{"formula": "triclinic AuAsTe", "sg": "P-1", "xc": "r2SCAN+rVV10", "optical reflectivity R at 450 nm [%]": 49, "optical reflectivity R at 550 nm [%]": 46, "optical reflectivity R at 633 nm [%]": 49, "optical reflectivity R at 650 nm [%]": 50}
{"formula": "hexagonal AuSc3N2", "sg": "P63/mmc", "xc": "r²SCAN", "optical reflectivity R at 450 nm [%]": 19, "optical reflectivity R at 550 nm [%]": 41, "optical reflectivity R at 633 nm [%]": 50, "optical reflectivity R at 650 nm [%]": 51}
{"formula": "CaNi2CuGa4", "sg": "R-3m", "xc": "r²SCAN", "optical reflectivity R at 450 nm [%]": 44, "optical reflectivity R at 550 nm [%]": 50, "optical reflectivity R at 633 nm [%]": 49, "optical reflectivity R at 650 nm [%]": 51}
{"formula": "Pd4Au5", "sg": "Immm", "xc": "r²SCAN", "optical reflectivity R at 450 nm [%]": 53, "optical reflectivity R at 550 nm [%]": 58, "optical reflectivity R at 633 nm [%]": 62, "optical reflectivity R at 650 nm [%]": 63}
{"formula": "monoclinic NiInTaSe3", "sg": "P21/m", "xc": "r²SCAN", "optical reflectivity R at 450 nm [%]": 42, "optical reflectivity R at 550 nm [%]": 42, "optical reflectivity R at 633 nm [%]": 38, "optical reflectivity R at 650 nm [%]": 38}
{"formula": "Pd4Pt5Zn", "sg": "P4/mmm", "xc": "r²SCAN", "optical reflectivity R at 450 nm [%]": 67, "optical reflectivity R at 550 nm [%]": 73, "optical reflectivity R at 633 nm [%]": 74, "optical reflectivity R at 650 nm [%]": 75}
{"formula": "monoclinic Zr2Sb", "sg": "C2/m", "xc": "r²SCAN", "optical reflectivity R at 450 nm [%]": 50, "optical reflectivity R at 550 nm [%]": 52, "optical reflectivity R at 633 nm [%]": 52, "optical reflectivity R at 650 nm [%]": 52}
{"formula": "orthorhombic BaCa2Ga2Ge2", "sg": "Immm", "xc": "r²SCAN", "optical reflectivity R at 450 nm [%]": 45, "optical reflectivity R at 550 nm [%]": 43, "optical reflectivity R at 633 nm [%]": 40, "optical reflectivity R at 650 nm [%]": 40}
{"formula": "LaY4Pd5", "sg": "P4/mmm", "xc": "r²SCAN", "optical reflectivity R at 450 nm [%]": 39, "optical reflectivity R at 550 nm [%]": 47, "optical reflectivity R at 633 nm [%]": 56, "optical reflectivity R at 650 nm [%]": 56}
{"formula": "hexagonal SrAgSb", "sg": "P-62m", "xc": "r2SCAN+rVV10", "optical reflectivity R at 450 nm [%]": 49, "optical reflectivity R at 550 nm [%]": 48, "optical reflectivity R at 633 nm [%]": 41, "optical reflectivity R at 650 nm [%]": 41}
{"formula": "monoclinic NbPd2Se3", "sg": "P21/m", "xc": "r2SCAN+rVV10", "optical reflectivity R at 450 nm [%]": 40, "optical reflectivity R at 550 nm [%]": 41, "optical reflectivity R at 633 nm [%]": 38, "optical reflectivity R at 650 nm [%]": 38}
{"formula": "tetragonal ordered Mg0.5Zn2.5Ga4", "sg": "I-4", "xc": "r²SCAN", "optical reflectivity R at 450 nm [%]": 79, "optical reflectivity R at 550 nm [%]": 78, "optical reflectivity R at 633 nm [%]": 77, "optical reflectivity R at 650 nm [%]": 77}
{"formula": "Rh2Ir3S8", "sg": "C2/m", "xc": "r²SCAN", "optical reflectivity R at 450 nm [%]": 42, "optical reflectivity R at 550 nm [%]": 42, "optical reflectivity R at 633 nm [%]": 42, "optical reflectivity R at 650 nm [%]": 43}
{"formula": "orthorhombic Rh6InGa5", "sg": "Cmmm", "xc": "r²SCAN", "optical reflectivity R at 450 nm [%]": 47, "optical reflectivity R at 550 nm [%]": 47, "optical reflectivity R at 633 nm [%]": 43, "optical reflectivity R at 650 nm [%]": 43}
{"formula": "orthorhombic BaNi2As4", "sg": "Fddd", "xc": "r²SCAN", "optical reflectivity R at 450 nm [%]": 43, "optical reflectivity R at 550 nm [%]": 46, "optical reflectivity R at 633 nm [%]": 47, "optical reflectivity R at 650 nm [%]": 48}
{"formula": "MnFe7", "sg": "I4/mmm", "xc": "r²SCAN", "optical reflectivity R at 450 nm [%]": 46, "optical reflectivity R at 550 nm [%]": 49, "optical reflectivity R at 633 nm [%]": 49, "optical reflectivity R at 650 nm [%]": 49}
{"formula": "BaAg3Sn2", "sg": "C2/m", "xc": "r²SCAN", "optical reflectivity R at 450 nm [%]": 47, "optical reflectivity R at 550 nm [%]": 48, "optical reflectivity R at 633 nm [%]": 49, "optical reflectivity R at 650 nm [%]": 49}
{"formula": "trigonal SrLaCu2Si2", "sg": "P-3m1", "xc": "r²SCAN", "optical reflectivity R at 450 nm [%]": 31, "optical reflectivity R at 550 nm [%]": 49, "optical reflectivity R at 633 nm [%]": 53, "optical reflectivity R at 650 nm [%]": 53}
{"formula": "tetragonal RhPdGa", "sg": "I4mm", "xc": "r²SCAN", "optical reflectivity R at 450 nm [%]": 47, "optical reflectivity R at 550 nm [%]": 60, "optical reflectivity R at 633 nm [%]": 65, "optical reflectivity R at 650 nm [%]": 64}
{"formula": "monoclinic Ta3Mo7", "sg": "C2/m", "xc": "r²SCAN", "optical reflectivity R at 450 nm [%]": 59, "optical reflectivity R at 550 nm [%]": 57, "optical reflectivity R at 633 nm [%]": 58, "optical reflectivity R at 650 nm [%]": 59}
{"formula": "YSc4", "sg": "I4/mmm", "xc": "r²SCAN", "optical reflectivity R at 450 nm [%]": 43, "optical reflectivity R at 550 nm [%]": 46, "optical reflectivity R at 633 nm [%]": 51, "optical reflectivity R at 650 nm [%]": 52}
{"formula": "tetragonal MgCo4Al8", "sg": "I4/mmm", "xc": "r²SCAN", "optical reflectivity R at 450 nm [%]": 47, "optical reflectivity R at 550 nm [%]": 41, "optical reflectivity R at 633 nm [%]": 49, "optical reflectivity R at 650 nm [%]": 51}
{"formula": "orthorhombic Fe2Pd2Pt", "sg": "Immm", "xc": "r²SCAN", "optical reflectivity R at 450 nm [%]": 62, "optical reflectivity R at 550 nm [%]": 61, "optical reflectivity R at 633 nm [%]": 57, "optical reflectivity R at 650 nm [%]": 57}
{"formula": "tetragonal YAgAl3", "sg": "I-4m2", "xc": "r²SCAN", "optical reflectivity R at 450 nm [%]": 54, "optical reflectivity R at 550 nm [%]": 55, "optical reflectivity R at 633 nm [%]": 53, "optical reflectivity R at 650 nm [%]": 54}